Calculated properties

Task: estimate the r2SCAN+rVV10 result for the band of the antisymmetric deformation of CH3 bonded to two Si (mixed with the antisymmetric deformation of CH3 bonded to N; the higher in wavenumber of 2 such; one mode per cell) at the reacting site after the step SiMe3(NMe2) → SiMe3* + NMe2* on adsorbate-free β-Si3N4(0001) surface (1.5 nm² cell) (remark: the product may have lower forms).
Answer: share of the assigned vibration in the band 63 %

Task: estimate the RPBE//rev-vdW-DF2 result for the reaction Al(N(CH3)2)(Me-amd)* → Al(Me-amd)* + N(CH3)2* on Al/Cu-terminated θ-CuAl2(101) (Me-amd: N,N'-dimethylacetamidinate).
Answer: activation energy from the adsorbed reactant 0.72 eV

Task: estimate the r2SCAN meta-GGA result for an extra Sn atom in hydrogenated amorphous silicon carbide (SiC:H) with 42% H (mean over cells' lowest sites) (remark: not checked against measurements; the glass is a bond-switching model).
Answer: charge-state transition level (0/1+) referenced to the VBM 0.24 eV

Task: estimate the PBEsol on HSE06 geometries result for C on O's site next to Y on Hf's site in monoclinic HfO2 in P21/c (charge 0, spin 1/2, on the O site with 3 Hf at a mean 2.08 Å, about C1 symmetry, nucleus: Y with 6 O at 2.16 to 2.35 Å and 1 C at 2.83 Å, part of the defect, 2.83 Å from the atom with the most spin) (remark: the isotropic part lacks core polarization).
Answer: ⁸⁹Y Fermi contact coupling a_iso 1.44 MHz and anisotropic ⁸⁹Y hyperfine parameter b (A∥ = a + 2b) -0.20 MHz

Q: What does r2SCAN meta-GGA give for brittle cleavage parallel to the (100) crystallographic plane of RuO2 in P42/mnm, #136 (rutile-type structure, cut between atomic planes 0.50 Å apart, with O outermost on both sides) (remark: not checked against measurements)?
A: The relaxed work of separation W_sep in the 1×1 surface cell (both surfaces combined) is 3.52 J/m2.

Q: What does HSE06-D3//r2SCAN+rVV10 give for SiH2I2 on bare hex-La2O3(0001) (coverage 0.83 per nm², reacted: split into SiH2I (on La and O) and I (on La), 1 I-Si bond opened) (remark: not checked against measurements; other products may be lower)?
A: The reactive adsorption energy relative to the gas-phase molecule (negative = exothermic) is -3.27 eV.

Task: estimate the r2SCAN ΔSCF on HSE06 geometries result for an O atom (bonded to 3 Zn at 1.98 to 2.01 Å and 1 In at 2.22 Å; 3.4 Å from the defect's centre; 3.3 Å into the amorphous InGaZn4O7 from the interface) at an O vacancy with added N (charge -1; 0.9 Å into the amorphous InGaZn4O7 from the interface) in a stack of a-HfO2 on a-InGaZn4O7 (remark: atoms' shifts narrowly missed their lab check; one small model of the interface).
Answer: O 1s core-level shift relative to the same atom in the defect-free structure -0.02 eV

Q: What does r2SCAN+rVV10//rev-vdW-DF2 give for CH3O adlayer on Al-terminated Ni2Al3(10-11) (1.21 nm² cell) (remark: not checked against measurements; the surface itself rearranges; may be far too high, as forms that rebuild the surface were set aside)?
A: The Ē_f per adsorbate (θ = 11.6 nm⁻², zero of energy: CH4(g), H2O(g), H2(g)) is -0.06 eV.

Task: estimate the r2SCAN molecular dynamics result for the recoil ejection of CuO from the surface of initially clean Cu(111) surface with O at a coverage of 1.5 × 10¹⁴ cm⁻² (kick along the outward normal to the group CuO as a whole with ligands that it shared with its neighbours, which has 9 Cu-Cu and 2 O-Cu bonds to the surface and whose Cu lies 1.09 Å below the highest atom, 0.66 nm² cell at 0 K, one trajectory after a recoil of 7.744 eV).
Answer: maximum substrate atom displacement at the moment of CuO escape 0.29 angstrom

Task: estimate the r2SCAN meta-GGA result for antisite As on the Ga sublattice complexed with Be replacing Ga in cubic GaAs (charge 0, Cs symmetry).
Answer: Be–As separation averaged over 4 neighbours of the defect's beryllium atom (64-site supercell, single-k-point sampling) 2.284 angstrom and net integrated spin magnetization 1 μ_B

Q: What does optB88-vdW on rev-vdW-DF2 geometries give for an ordered monolayer of the alcohol C12H26O (R-OH → RO* + H*, R = dodecyl, H* on a surface anion) on bare rutile TiO2(110) (remark: not checked against measurements; sensitive to the slab's thickness; a small difference, which magnifies errors; at one density or more, protons moved, so the layer isn't quite the equation's product)?
A: The grafting energy per additional molecule between grafting densities of 2.61 and 3.49 nm⁻² (negative = favourable) is -2.9 eV.

Task: estimate the HSE06 on r2SCAN geometries result for an O atom (bonded to 4 In; 3.74 Å from the defect) at interstitial H (charge +1; as a hydroxyl; nearest metals Ga at 2.4 Å, Ga at 2.4 Å, Ga at 2.4 Å, In at 2.8 Å and In at 2.9 Å) in amorphous In-Ga oxide (In:Ga = 2:1) (remark: such values missed their lab check; a learned potential made the glass).
Answer: oxygen-17 quadrupolar coupling C_Q -1.72 MHz

Q: What does PBEsol ΔSCF on r2SCAN+rVV10 geometries give for a Ga atom (bonded to 3 C, and to N of the surface) of intact adsorbed GaMe3 on distorted, bare (100) slab of cubic TaN (coverage 0.65 per nm²) (remark: not checked against measurements; the thin slab distorts; the surface is metastable, as it has a lower form; the slab is probably too thin, so it may be 0.4 eV off)?
A: The work-function-corrected Ga 2p3/2 core-level shift relative to Ga bonded to 3 C in gaseous GaMe3 (adsorbate-free surface Φ added) is -2.12 eV.

Task: estimate the r2SCAN+rVV10 result for the etch step (*O)3SiF + HCl(g) → (*O)2SiClF + *OH (HCl breaking the Si-O back bond; once the site has reacted with 1 HF) on α-quartz SiO2(0001) (bare, siloxane-bridged surface, no silanols) (1.44 nm² cell).
Answer: vibrational zero-point correction to ΔE‡ with respect to the pre-reaction adsorption complex 0.01 eV, zero-point correction to the barrier measured from the separated reactants 0.04 eV, zero-point energy correction to the adsorption energy prior to reaction 0.03 eV and zero-point vibrational energy (ZPVE) contribution to the reaction energy from isolated reactants to product 0.11 eV

Q: What does RPBE//rev-vdW-DF2 give for the decomposition of surface-bound HCOO to surface-bound HCO and oxygen adatom on Pt(111) (remark: not checked against measurements)?
A: The ΔEr (each adsorbed species calculated separately) is 0.80 eV.

Task: estimate the HSE06-D3(BJ)//r2SCAN+rVV10 result for the etch step F(g) → F (on the site's own C), with the surface's C-C parted (the first reaction of F• near the C-C back bond of (*C)2(*CF)CF) on diamond(100)-2×1 with two F per surface dimer, one on each atom (1.01 nm² cell) (remark: not checked against measurements).
Answer: E_ads before reaction (negative = bound) -0.02 eV and product energy with respect to the separated reactants 1.50 eV